DFT results

1. Mn$_2$AlB$_2$ MAB phase, (100) slab, d$_{slab}$ = 8.6 Å: PBEsol surface energy 3.54 J/m2
2. ordered AlP$_{0.2}$As$_{0.6}$Sb$_{0.2}$ (space group R3m), (11$\bar{2}$0) slab, d$_{slab}$ = 8.1 Å: PBE+D3(BJ) (remark: doubtful: it includes the strain energy of another functional's geometry) surface energy 0.86 J/m2
3. TiSiC$_2$ (space group P3m1), (11$\bar{2}$0) slab, d$_{slab}$ = 9.7 Å: PBEsol surface energy 2.04 J/m2
4. LaIr2As2 (space group P4/nmm), (110) surface, 6.5 Å film: PET-OMAD-S (machine-learned potential) surface energy 1.02 J/m2
5. WMo (space group Imma), (001) surface, 4.4 Å film: PBEsol surface energy 3.19 J/m2
6. B2 ScAl, (110) slab, d$_{slab}$ = 16.6 Å: SevenNet-l3i5 (machine-learned potential) surface energy 1.06 J/m2
7. HfNF (space group P$\bar{1}$), (001) slab, d$_{slab}$ = 10.6 Å: PBE surface energy 1.30 J/m2
8. rock-salt InN (space group Fm-3m), (001) surface, 13.9 Å film: PBEsol surface energy 0.93 J/m2